r2SCAN meta-GGA predicts that Al2Mn4ScLaMg2 (C222, No. 21) (remark: doubtful: it includes the strain energy of another functional's geometry) has an energy of mixing ΔE_mix (reference states: MgLaMn2Al and MgScMn2Al, both in space group I-4m2) of 3.381 meV atom⁻¹.